## monoclinic Sn2BaCs2S4 (space group No. 12)
DD-r2SCANH results
computed maximum bandgap in the neighbourhood of the Fermi energy: 1.900 eV
computed HOMO-LUMO energy gap ΔEHL: 1.900 eV

## SiSTe (space group P21/c), sheet, 1 layer
TASK results
VBM depth below vacuum: 5.97 eV

## cubic Zn2AgZr (space group No. 225)
PET-OMat-S (machine-learned potential) results
ΔHf: -0.19 eV/atom

## monoclinic In2Sr3As4 (space group No. 12), (010) surface, 8.7 Å slab
DFT-PBEsol results
specific surface energy: 0.74 J/m²